Q: What does r2SCAN give for As2NiTa [Pnma]?
A: The total magnetic moment per atom is 0.0 μB per atom.

Q: What does r2SCAN give for Bi2InKO6 [R3]?
A: The largest squared coupling factor for thickness-extensional (TE) vibration of a plate is 2.5 %, the maximum longitudinal piezoelectric charge constant is 8.0 pC/N, the piezoelectric coefficient e33 along the direction of its maximum is 0.89 C/m², the maximum piezoelectric voltage constant g33 over all directions is 39.4 mV m/N, the dh is 4.7 pC/N and the maximum shear piezoelectric coefficient over all crystal orientations is 15.3 pC/N.

Task: estimate the r2SCAN+U+rVV10 result for manganese(II) bromide (MnBr2) [Fd-3m].
Answer: total magnetic moment per atom 0.0 μB per atom

Q: What does r2SCAN+rVV10 give for barium polonide (BaPo) [Fm-3m]?
A: The theoretical density is 6.30 g/cc, the energy relative to competing phases is -278 meV/atom and the E_coh per atom is 4.20 eV atom⁻¹.
Experimentally, it has a density of 6.3 g/cm³ (halite type).

Task: estimate the HSE06 result for BeSb2Si [P-4m2].
Answer: computed energy band gap 0.4 eV

Q: What does HSE06 give for AsH2K [P2_1/m]?
A: The computed energy band gap is 2.7 eV.

Task: estimate the HSE06 result for rhombohedral germanium telluride.
Answer: computed energy band gap 0.7 eV
Experiment gives it an optical gap of 0.8 eV (crystalline, approximate absorption edge, probably Burstein-shifted above the true gap).

Task: estimate the DD-r2SCANH with spin-orbit coupling result for Ag3AuSe2 [Cmme].
Answer: DD-r²SCANH Eg(min. direct) − Eg(fundamental) 0.00 eV

Q: What does r2SCAN+rVV10 give for AuLiMnTe2 [P3m1]?
A: The electron density-of-states effective mass is 0.43 m0, the m*e along the lightest axis is 0.52 m0, the electron effective mass in the heaviest direction is 0.61 m0, the vertical energy gap from the conduction band edge to the next band up is 0.14 eV, the density of states effective mass of holes mdh is 1.22 m0 and the mh* along the lightest direction is 0.51 m0.

Task: estimate the r2SCAN result for Ga8KNi [Fm-3m].
Answer: total magnetic moment per atom 0.0 μB per atom

Q: What does HSE06, on the structure from r2SCAN+rVV10 give for LiScTe2 [P-3m1]?
A: The ε∞ (HSE06) is 8.79.

Q: What does r2SCAN+rVV10 give for Cs2Cu2HfSe4 [C222]?
A: The total magnetic moment per atom is 0.0 μB per atom.

Task: estimate the r2SCAN+rVV10 result for AsOYZn [P4/nmm].
Answer: theoretical density 6.00 g/cc, energy relative to competing phases -41 meV/atom and E_coh per atom 5.05 eV atom⁻¹

Task: estimate the r2SCAN result for AgTmTe2 [P-3m1].
Answer: deformation potential E_def of the valence band 2.1 eV and ratio of POP to total scattering rate for holes in the pristine crystal at T = 300 K 93 %

Q: What does r2SCAN give for Bi2ZnPdO6 [C2/c] (remark: without LO-TO splitting)?
A: The highest optical phonon frequency at Γ is 627 cm^-1.

Task: estimate the r2SCAN+rVV10 result for GaS2Y [R-3m].
Answer: electron band mass 0.66 m0

Q: What does r2SCAN give for NbRbS2 [P6_3/mmc]?
A: The formation energy from the elements is -1.3 eV atom⁻¹.

Q: What does DD-r2SCANH give for Ca2TiO4 [Pnma]?
A: The computed energy band gap is 7.3 eV.

Q: What does r2SCAN, averaged at 300 K give for CrCsTe2 [R-3m]?
A: The direction-averaged hole mass is 0.90 m0.

Q: What does r2SCAN+rVV10 give for NaORb [P6_3/mmc]?
A: The total magnetic moment per atom is 0.0 μB per atom.

Task: estimate the r2SCAN result for Ga4LuTi2 [I4/mmm].
Answer: total magnetic moment per atom 0.0 μB per atom

Task: estimate the r2SCAN+rVV10 result for chalcopyrite ZnSnAs2 [I-42d].
Answer: total magnetic moment per atom 0.0 μB per atom

Task: estimate the r2SCAN result for ZnThN2 [R-3m].
Answer: pressure derivative of the highest zone-centre vibrational frequency 6.36 cm⁻¹ per GPa, mode Grüneisen parameter γi for the highest zone-centre optical mode 1.13, Raman pressure coefficient ∂ω/∂p (highest-frequency Raman line) 6.36 cm⁻¹ per GPa, lowest mode Grüneisen parameter among Γ-point phonons above 50 cm⁻¹ -0.04, bulk modulus under hydrostatic pressure 132 GPa and maximum zone-center phonon frequency without the nonanalytic correction 743 cm^-1

Q: What does PBEsol, Reuss's bound at 300 K give for LiLa3Bi5 [P63/mcm]?
A: The BR (300 K, PBEsol) is 48.3 GPa.